DFT results

formula & symmetry & system & theory & remark & result \\
\hline
HgPF$_6$Br & - & two-dimensional structure & hybrid DFT (HSE06) & doubtful & calculated widest gap near the Fermi level 3.717 eV \\
Ra$_2$LuSbO$_6$ & No. 225 & Ac at the Ra position, 1 of 8 replaced & hybrid DFT (HSE06) & - & calculated widest gap near the Fermi level 4.719 eV; calculated gap between filled and empty levels 0.000 eV \\
CuGa2AsS2 & I-4m2 & Zn substituting for Ga, 1 in 10 & hybrid DFT (HSE06) & - & calculated widest gap near the Fermi level 1.249 eV; calculated gap between filled and empty levels 0.000 eV \\
In3Ga4PAs6 & P1 & neutral Ga vacancy (site 4 of 4), 28-atom cell & hybrid DFT (HSE06) & doubtful & calculated widest gap near the Fermi level 0.564 eV; net spin moment of the cell 0.250 μB; largest spin moment on one atom 0.088 μB \\
WMo$_3$Se$_4$Te$_4$ & No. 25 & neutral Se-on-Te antisite (next to 1 Mo and 2 W), 24 atoms per supercell & hybrid DFT (HSE06) & - & calculated widest gap near the Fermi level 1.238 eV; calculated gap between filled and empty levels 1.238 eV \\
Ba$_3$NiO$_4$ & No. 167 & - & vdW-DF2 & doubtful & calculated widest gap near the Fermi level 1.101 eV \\
Cu$_2$ZnGeTe$_4$ & No. 82 & Sn at the Zn position, 1 of 4 replaced & hybrid DFT (HSE06) & - & calculated widest gap near the Fermi level 0.262 eV; calculated gap between filled and empty levels 0.000 eV \\
tetragonal lead(II) titanate & - & Sr at the Pb position, 1 of 8 replaced & HSEsol & - & calculated widest gap near the Fermi level 2.828 eV; calculated gap between filled and empty levels 2.828 eV \\
Cs3K2AuAs2 & R-3m & neutral Au-on-As antisite, 32-atom cell & hybrid DFT (HSE06) & - & calculated widest gap near the Fermi level 0.710 eV \\
Hg$_3$Zn$_5$S$_5$Se$_3$ & No. 156 & neutral Hg vacancy (site 3 of 3), 48 atoms per supercell & hybrid DFT (HSE06) & doubtful: the k-mesh, or the interpolation on it, may be too coarse & calculated widest gap near the Fermi level 0.542 eV; net spin moment of the cell 0.000 μB; largest spin moment on one atom 0.118 μB \\
Ti5Pt3Ni2Ge5 & C2 & - & DFT-PBEsol & - & calculated widest gap near the Fermi level 0.694 eV; calculated gap between filled and empty levels 0.694 eV \\
OsSbTe & No. 14 & neutral Te-on-Sb antisite, 36 atoms per supercell & hybrid DFT (HSE06) & - & calculated widest gap near the Fermi level 1.126 eV; calculated gap between filled and empty levels 0.000 eV \\